DFT results

compound & space group & case & theory & remark & result \\
\hline
iron monoarsenide & - & (001)-oriented film, thickness ≈ 9 Å, P substituted for the outermost As & GGA-PBEsol & - & work function 4.91 eV \\
CuSbTi & I4/mmm & (001) slab, 13.4 Å thick layer & SG4 & - & work function 3.64 eV \\
Sc2NiGa & P4/mmm & - & r²SCAN & - & density of states within about 0.4 eV of the Fermi level 0.571 states/eV per atom \\
MgScRhPt & F-43m & - & r²SCAN & - & density of states within about 0.2 eV of the Fermi level 0.448 states/eV per atom; mean Fermi velocity 4.264 10⁵ m/s \\
MgSe3TeZn3 & P3m1 & (11-20) slab, 8.2 Å thick layer & HISS & - & ionization potential 6.39 eV \\
PdTa5 & P4/mmm & neutral He(i) center, 24-atom simulation cell & HSE & - & density of states within about 0.4 eV of the Fermi level 0.724 states/eV per atom \\
As2Se4Sr & P1 & - & MACE-MPA-0 (machine-learned potential) & - & bulk modulus 16 GPa \\
Ca2RaSb2 & P-3m1 & (10-11) slab, 11.9 Å thick layer & N12 & - & theoretical smallest direct gap 1.348 eV \\
ordered PdIn0.5Ga0.5 & P6_3/mmc & Sn(In) center, 1/8 substitution & r²SCAN & - & lattice constant a 4.188 Å; lattice constant c 9.020 Å; mean distance from the doped site to its 14 nearest neighbours 3.068 Å; change in volume per atom -0.068 % \\
GaSe4Ta4Te4 & F-43m & Ge(Ga) center, 1/4 substitution & GGA-PBEsol & - & density of states within about 0.4 eV of the Fermi level 0.605 states/eV per atom \\
AlHfPt6 & P4/mmm & - & GGA-PBEsol & - & volume 15.2 Å³ per atom \\
Au3Ge2 & P-1 & (100) surface, 9.8 Å film & HSE & - & work function 4.61 eV \\
SeSr3Te2 & Immm & (010) slab, 13.0 Å thick layer & r²SCAN & - & surface energy 0.34 J/m² \\
VCoGe & F-43m & neutral Ge-on-V antisite, 24-atom cell, from the pure elements & OFR2 & doubtful: it includes the strain energy of another functional's geometry & defect formation energy 1.66 eV \\
AsGeSbSr2 & P-1 & Ga(Ge) center, 1/6 substitution & r²SCAN & - & density of states within about 0.4 eV of the Fermi level 0.165 states/eV per atom \\
Mg6AuZn & I4/mmm & (100) surface, 4.6 Å film & r²SCAN & - & theoretical band gap 0.00 eV \\
AgPd2Zn & Fm-3m & neutral Vac(Zn) center, 32-atom simulation cell & r²SCAN & - & mean outward shift of the defect site's first shell of neighbours 0.013 Å; largest shift of a host atom 0.027 Å \\
B2 RuTi & Pm-3m & (110) slab, 10.8 Å thick layer & GGA-PBEsol & - & surface energy 2.83 J/m² \\
AgAl2V & P4/mmm & - & PET-OMat-S (machine-learned potential) & - & bulk modulus 118 GPa \\
Co5Zr & F-43m & neutral Vac(Co) center (16-fold site), supercell of 24 atoms, under cobalt-rich conditions & GGA-PBEsol & - & defect formation energy 1.88 eV \\
triberyllium dinitride & - & (10-10)-oriented film, thickness ≈ 7 Å, Mn substituted for the outermost Be & HISS & - & largest spin moment on one atom 3.812 μB \\
Ag2Pd & I4/mmm & (001) slab, 5.9 Å thick layer & HSE & - & theoretical band gap 0.00 eV \\
CoNi7 & Fm-3m & neutral Vac(Ni) center (next to 2 Co and 10 Ni), supercell of 32 atoms, under nickel-rich conditions & GAM & doubtful: it includes the strain energy of another functional's geometry & defect formation energy 2.06 eV \\
C2NY6 & C2/m & neutral Vac(Y) center (next to 3 C), relative to the pure elements, supercell of 36 atoms & r2SCAN+SOC & doubtful: it includes the strain energy of another functional's geometry & defect formation energy 3.54 eV \\